monoclinic Ga5InP4As2 (Cm) by revPBE+D3(BJ) => directionally averaged hole effective mass (harmonic mean) 0.188 m0
monoclinic CdSn3O4 (Cm) by rev-vdW-DF2 (remark: doubtful) => directionally averaged hole effective mass (harmonic mean) 1.514 m0
β-Si3N4, P = 3 GPa by optB88-vdW => directionally averaged hole effective mass (harmonic mean) 1.014 m0
TiO2-II by PBE => directionally averaged hole effective mass (harmonic mean) 1.539 m0; vs experiment: TiO2 (anatase, I41/amd): hole mass 0.8 m_e (298 K)
trigonal MgCdZn2S4 (P3m1), +1.5% (0001) biaxial strain, out-of-plane dimension fixed by mBJ => directionally averaged hole effective mass (harmonic mean) 0.797 m0
orthorhombic W3MoSe8 (Pmm2), uniaxially strained by +1.5% along [010] by GFN1-xTB (tight binding) => directionally averaged hole effective mass (harmonic mean) 0.979 m0, strain energy per atom 0.938 meV/atom, uniaxial normal stress (compression negative) 0.987 GPa
tetragonal GaAl4P5 (I-4) by PBE => directionally averaged hole effective mass (harmonic mean) 0.321 m0
monoclinic Ge3Si3N8 (C2), [010]–[001] shear strain: +4.5% by LDA (remark: doubtful) => directionally averaged hole effective mass (harmonic mean) 1.243 m0
orthorhombic PbCP2H5I3 (Amm2) by LAK => directionally averaged hole effective mass (harmonic mean) 0.744 m0
SrBiO2I (Cmcm), -1.5% uniaxial strain along [100] by r2SCAN => directionally averaged hole effective mass (harmonic mean) 1.544 m0
β-Ge3N4 (P63/m), uniaxially strained by +3.6% along [1-100] by PBEsol (remark: doubtful) => directionally averaged hole effective mass (harmonic mean) 4.591 m0, strain energy per atom 10.35 meV/atom
rhombohedral SnSi6C7 (R3m), uniaxial strain ∥ [0001]: -2.25%, transverse dimensions constant by PBEsol+D3 => directionally averaged hole effective mass (harmonic mean) 0.615 m0
monoclinic GaAlSb2 (Cm) by PBE => directionally averaged hole effective mass (harmonic mean) 0.113 m0
monoclinic TaNbS5 (Cm) by mBJ => directionally averaged hole effective mass (harmonic mean) 1.069 m0
nordenskiöldine (CaB2SnO6), P = 6 GPa by optB88-vdW => directionally averaged hole effective mass (harmonic mean) 2.880 m0
trigonal Y2GaAl3N6 (P3m1) by rSCAN => directionally averaged hole effective mass (harmonic mean) 0.603 m0
orthorhombic CdPbSeTe (Pmm2) by r2SCAN => directionally averaged hole effective mass (harmonic mean) 0.540 m0
orthorhombic SnSi3O8 (Cmmm), +2% (001) biaxial strain, out-of-plane dimension fixed by PBE => directionally averaged hole effective mass (harmonic mean) 1.477 m0, average in-plane stress (tensile positive) 8.293 GPa
monoclinic CaCH2O3Cl (C2/m) by BLYP (remark: doubtful) => directionally averaged hole effective mass (harmonic mean) 2.721 m0
orthorhombic GaAl2N3 (C222), P = 5 GPa by r2SCAN => directionally averaged hole effective mass (harmonic mean) 0.648 m0
SiGe5N8 (Pm), +3% biaxial strain in the (001) plane by PBE (remark: doubtful) => directionally averaged hole effective mass (harmonic mean) 1.365 m0, strain energy per atom 22.37 meV/atom
NaCuTaNbO6 (R3) by r²SCAN+rVV10 (remark: doubtful) => directionally averaged hole effective mass (harmonic mean) 3.894 m0
rhombohedral Pb2F3Cl (R3m) by PBE (remark: doubtful) => directionally averaged hole effective mass (harmonic mean) 4.000 m0
monoclinic Br2Cl3F3 (Cm) by LDA => directionally averaged hole effective mass (harmonic mean) 3.023 m0
GaAl6P7 (R3m) by revPBE => directionally averaged hole effective mass (harmonic mean) 0.349 m0
orthorhombic Hf3SnO8 (Cmmm) by r2SCAN (remark: doubtful) => directionally averaged hole effective mass (harmonic mean) 0.892 m0
SrNb2O6 (P4/mmm) by PBE (remark: doubtful) => directionally averaged hole effective mass (harmonic mean) 1.448 m0
MoO3, sheet by PBEsol => directionally averaged hole effective mass (harmonic mean) 1.194 m0
orthorhombic CdHgZnTe3 (Imm2), (001)-plane biaxial strain: +3% by PBEsol (remark: doubtful: the gap is so narrow that the bands may be inverted) => directionally averaged hole effective mass (harmonic mean) 0.067 m0
Pb4SSeTe2, sheet by r2SCAN (remark: doubtful) => directionally averaged hole effective mass (harmonic mean) 0.176 m0
hexagonal GeSiO4 (P-6m2) by r2SCAN (remark: doubtful) => directionally averaged hole effective mass (harmonic mean) 1.855 m0
monoclinic Ga2AlN3 (Cm), (001)-plane biaxial strain: +1.5% by AM05 => directionally averaged hole effective mass (harmonic mean) 0.552 m0